MgAg (R-3m), neutral Ag vacancy, 32-atom cell / GGA-PBEsol / density of states within about 0.4 eV of the Fermi energy: 0.332 states/eV per atom
AlSb (F-43m), (110) surface, 19.5 Å film / LDA / ionization energy: 5.0 eV [expt.: ionisation energy 5.22 eV (single crystal, (110) face, 2e+17 carriers per cm³, 300 K, p-type, photoemission threshold)]
GaAl₄As₄Sb (Cm, monoclinic), point defect Te_As (site 4 of 4), 1-in-12 replacement / LDA (remark: doubtful) / total magnetic moment per cell: 0.000 Bohr magnetons / maximum local spin moment: 0.000 Bohr magnetons
TaNbC₂ (tantalum niobium carbide) (P-6m2, hexagonal), point defect Bi_Ta, 1-in-8 replacement / GGA-PBEsol / a-axis lattice constant: 3.701 Å / c lattice constant: 4.456 Å / average nearest-neighbor distance at the 5-coordinate dopant site: 2.315 Å / relative change in mean atomic volume: 2.769 %
MgCdCl₂Br₂ (Cm, monoclinic), 2D form, thickness of 2 layers / PBE+D3(BJ) (remark: doubtful) / electron affinity (EA): 3.7 eV
NbIr₃ intermetallic, (111) slab, about 9 Å thick, with cobalt in place of the outermost iridium / GGA-PBEsol / magnetization M: 0.4 μ_B/atom
TaW₂ intermetallic (Fmmm, orthorhombic), point defect Nb_W, biaxially strained by -1.2% in the (001) plane ({110} in cubic notation), 4.17% replaced by niobium / GGA-PBE / a-axis lattice constant: 3.177 Å / b: 4.519 Å / c lattice constant: 13.82 Å / average nearest-neighbor distance at the 14-coordinate dopant site: 2.968 Å / relative change in mean atomic volume: 0.270 %
GeSiO₄ (010) (Pmn2₁, orthorhombic), 8.7 Å slab / GGA-PBEsol / average nearest-neighbor distance: 1.790 Å / slab thickness between the outermost nuclei: 8.374 Å / shortest interatomic contact: 1.770 Å